DFT results

According to ωB97X-D3(BJ), gaseous AlBr3(NCMe)⁺ (doublet, cation of: (acetonitrile)tribromoaluminium) has a highest Br Hirshfeld spin population of 0.50 and a Hirshfeld spin population on the acetonitrile ligand of 0.00. At the DFT (r2SCAN) level, an O atom (bonded to 1 In, 1 Ga and 2 Zn; 3.71 Å from the defect) at interstitial H (charge -1; as H on metal; nearest metals Zn at 1.7 Å, In at 2.0 Å, Ga at 2.4 Å, Zn at 3.0 Å and Ga at 3.1 Å) in a-InGaZnO4 model prepared by cooling at 3 K/ps (remark: such values missed their lab check; a learned potential made the glass; usually not the lowest form at this charge) shows a C_Q(¹⁷O) of -4.01 MHz and a η (EFG) of 0.84. At the RPBE ΔSCF on r2SCAN+rVV10 geometries level, a Mo atom (bonded to 2 O and 2 Cl, and to 2 Si and Ti of the surface) of intact adsorbed MoO2Cl2 on bare TiSi2 (001) substrate (C54 phase) (surface concentration Γ = 0.64 nm⁻²) (remark: its lab check passed, but had no case like this; the thin slab distorts; the surface is metastable, as it has a lower form; partly dissociated, with a bond stretched by over 18%; its calibration, in a metal, may not carry over; at best metastable, as a reacted form is lower; less sure for a transition metal in a compound) shows a Mo 3d5/2 core-level binding energy relative to EF (calibrated against one experimental peak) of 228.32 eV. According to r2SCAN+rVV10, the reaction HI(g) → I(surface) + 1/2 H2(g) on I adsorbed on clean Cu(110), coverage 8.4 nm⁻² (surface area of 0.72 nm² per cell) (remark: this method missed its lab check; a rebuilt layer, which a real surface needn't reach) has a mean ΔE_rxn from zero up to this coverage of -1.68 eV. According to rev-vdW-DF2//r2SCAN+rVV10, imidazole adsorbed on amorphous HfO2 with 6.7 OH per nm² (undissociated, 0.84 molecules/nm²) (remark: not checked against measurements; one small patch, and a learned potential made the glass) has an E_ads (negative for stable adsorption) of -1.34 eV. According to rev-vdW-DF2, NH2N on Mo(110) (remark: this method missed its lab check) has a formation energy relative to NH3(g) and H2(g) of -0.33 eV. According to r2SCAN+rVV10, a free-standing (011) film of 5 cation layers cut from non-polar orthorhombic (Pbcn) Hf0.5Zr0.5O2 (indexed on a 4.9 × 5.7 × 5.2 Å cell, Hf and Zr in alternate planes, bare) (remark: not checked against measurements; it may have no barrier to the lower form; only metastable) has an avg. O bond length (O CN = 2, higher-E_vac side) of 1.99 Å, an average Bader charge of O bonded to 2 cations at the surface with the higher vacuum level of -1.27 e, an avg. O bond length (O CN = 3, higher-E_vac side) of 2.10 Å and an average Bader charge of O bonded to 3 cations at the surface with the higher vacuum level of -1.29 e. According to r2SCAN+SOC, Sc3TlB (#221) (r2SCAN-relaxed structure) has an average carrier speed at the Fermi level of 2.88 ×10⁵ m/s. According to ωB97M-V//ωB97X-D3(BJ), the WSF3⁺ + F + 2e⁻ channel in electron ionization of gaseous WSF4 (remark: not checked against measurements) has a 0 K thermochemical limit for the reaction of 13.41 eV. At the PBE0-D3(BJ)//ωB97X-D3(BJ) level, the gas-phase dissociation AlMe2(SiCl3) → AlMe2 + SiCl3 (remark: not checked against measurements) shows a bond dissociation energy D_0 of 3.08 eV. According to harmonic transition-state theory on r2SCAN+rVV10//rev-vdW-DF2, Me-amd* + HCOOH* → HMe-amd* + HCOO* on the Ru(10-15) surface (HMe-amd: N,N'-dimethylacetamidine, Me-amd: N,N'-dimethylacetamidinate) (remark: the same calculation in rev-vdW-DF2 missed its lab check on barriers) has a 200 °C forward rate constant per site at unit coverages, log10(k/s⁻¹) of 5.0, a 300 °C forward rate constant per site at unit coverages, log10(k/s⁻¹) of 6.4, a 400 °C forward rate constant per site at unit coverages, log10(k/s⁻¹) of 7.4 and a lg(k_rev/s⁻¹) at 300 °C, site-normalised, unit coverages of 0.7. According to DFT-PBEsol, defective SrTiO3 in the perovskite structure with 1 O vacancy and 2 Ti-site Y per 8 f.u. (most stable configuration found, fully relaxed, P1 symmetry, pseudocubic a ≤ b ≤ c) (remark: not checked against measurements) has a lattice parameter a of 3.972 Å, a lattice parameter b of 3.978 Å, a c of 4.054 Å, a volume per formula unit of 64.07 Å3, an avg. ∠M–X–M (X = anion linking MX₆ octahedra) of 159.9 degrees and a largest cell-angle deviation Δθ_max from 90° of 0.2 degrees. According to harmonic transition-state theory on optB88-vdW//rev-vdW-DF2, the reaction Al(CH3CH(CH2)CH3)2(dmap)* → Al(CH3CH(CH2)CH3)2* + dmap* on Al-terminated θ-CuAl2(001) (dmap: 1-dimethylamino-2-propoxide) (remark: the same calculation in rev-vdW-DF2 missed its lab check on barriers; the barrier may be too low, as DFT didn't follow the whole path; DFT didn't follow the whole path) has a log₁₀ of the forward rate constant kf (s⁻¹) at 200 °C of 4.6, a log₁₀ of the forward rate constant kf (s⁻¹) at 300 °C of 6.1, a log₁₀ of the forward rate constant kf (s⁻¹) at 400 °C of 7.2, a lg(k_rev/s⁻¹) at 300 °C, site-normalised, unit coverages of 5.7 and a log₁₀ of the surface reaction probability per collision from the gas phase at 300 °C of 0.0. At the DFT (r2SCAN) level, a C-for-N substitution next to a C-for-Si substitution in β-Si3N4 (charge -1, on the N site with 3 Si at 1.73 to 1.74 Å, atom: Si with 3 N at 1.73 to 1.75 Å and 1 C at 1.81 Å, 1.8 Å from the defect) shows a ground-state partial charge on silicon from Bader analysis of 3.01 e and a Si Bader charge variation ΔQ with respect to the perfect lattice of -0.07 e. At the r2SCAN+rVV10//rev-vdW-DF2 level, *CH3CH2CH3 → *CH3CH2CH2 + *H on TaSi2(10-12) (Si-terminated) (remark: not checked against measurements) shows a ΔE of reaction with adsorbates at infinite separation of -0.39 eV. According to DFT (LDA), yttrium-doped tetragonal ZrO2 (space group P42/nmc) with Y on 12.5% of its cation sites and compensating vacancies on 3.12% of its O sites (Zr28Y4O62 SQS supercell, one configuration, matched to the polar phase's (001) plane at +2% biaxial strain, own lowest-energy orientation) (remark: the same calculation in r2SCAN+rVV10 missed its lab check; the tetragonal cell is distorted, and is tetragonal only on average) has a mean static dielectric constant at fixed strain of 32.3, a static permittivity normal to the film at fixed strain, with its fourfold axis in the film's plane of 36.6, a lowest principal static dielectric constant at constant strain of 23.5, an intermediate principal low-frequency dielectric constant at constant strain, ionic plus electronic of 34.9 and a largest principal low-frequency dielectric constant, clamped (fixed strain) of 38.7. At the DFT (r2SCAN) level, wurtzite Ga0.75Sc0.25N containing 8.33 at.% yttrium relative to total cations (fully relaxed, single Ga32Sc12Y4N48 SQS, single domain) (remark: not checked against measurements) shows a stiffness tensor element c11 of 268 GPa, a stiffness tensor element c12 of 138 GPa, a stiffness tensor element c13 of 117 GPa, a stiffness tensor element c33 of 225 GPa and a stiffness tensor element c44 of 75 GPa. According to rev-vdW-DF2, Sn in place of one Rh atom 5.2 Å below the Rh(110) surface (remark: run without spin, though it may be magnetic) has a perpendicular height of tin measured from the outermost atoms of the clean surface of -5.23 Å, an off-site displacement of Sn of 0.00 Å, a nearest Sn–Rh separation of 2.69 Å, a q_Bader(Sn) of 0.87 e and a largest atomic displacement in the host lattice of 0.12 Å. According to DFT (r2SCAN), a Fe-for-Ga substitution in hexagonal GaN has a local magnetic moment on the Fe atom in charge state 0, within its PAW sphere of 3.89 μB and a local magnetic moment on the Fe atom in charge state -1, within its PAW sphere of 3.42 μB. According to rev-vdW-DF2//r2SCAN+rVV10, the etch step (*O)3Si(OH) + HF(g) + NH3(g) → (*O)3SiF + H2O(g) + NH3(g) (HF replacing OH, with NH3 as the proton's relay) on a-SiO2, surface OH number density = 4.1 per nm² (initial Si site coordination: 4 O at 1.59/1.61/1.64/1.65 Å, A_cell = 1.45 nm²) (remark: r2SCAN+rVV10 missed its lab check on barriers; one patch of a glass that a learned potential made; one site of one small amorphous model; the saddle covers only part of the step; the surface is metastable, as it has a lower form) has an Ea from the adsorbed state of 1.16 eV, a transition-state energy relative to the separated reactants of -0.65 eV, a reverse reaction barrier with the products still adsorbed of 0.83 eV and an overall barrier including desorption (largest rise from any state to a later one) of 1.51 eV. At the HSE06 on r2SCAN+rVV10 geometries level, Pca2₁ HfO2 with 3.12% Y on cation sites and 1.56% F on anion sites (fully relaxed, one Hf31YO63F SQS, uniform shift-across (SA) switching path through Pbcm, O passing through the cation planes) shows a theoretical band gap (at the transition state) of 5.87 eV. At the optB88-vdW//r2SCAN+rVV10 level, the reaction Ru(EtCp)(dmpd) → Ru(EtCp)* + dmpd* (Ru(EtCp)(dmpd) = (2,4-dimethylpentadienyl)(ethylcyclopentadienyl)ruthenium) at a full inhibitor layer of acetylacetone (enol) (bound by Hacac → C5H7O2* + ½ H2; 3.4 per nm²), less one molecule per cell, on bare TiN(100) (1.78 nm² cell) (remark: not checked against measurements; from a constrained structure, not a true saddle) shows a transition-state energy relative to the separated reactants of 4.29 eV and an increase in TS energy caused by the inhibitor, relative to the uninhibited surface, each at its best site of 4.30 eV. According to DFT (LDA), yttrium-doped Hf0.5Zr0.5O2 in the polar Pca2_1 phase, Y on 6.25% of cation sites with compensating V_O on 1.56% of O sites ((111)-oriented film, ε = -2% (biaxial), one Hf15Zr15Y2O63 special quasirandom structure, monodomain, x1 along the long cell axis, x3 along P referenced to fluorite) (remark: not checked against measurements) has an e33 of -2.03 C m⁻², an e31 of -0.50 C m⁻², an e32 of -1.64 C m⁻², an e15 of 0.00 C m⁻² and an e24 of 0.82 C m⁻². According to PBE0-D3(BJ), the gas-phase reaction AsH2(NiPr2) → AsH + HNiPr2 (remark: not checked against measurements) has a reaction enthalpy at 298 K of 112.6 kJ/mol and a reaction entropy ΔSr (298 K, 1 bar) of 160 J/(mol K).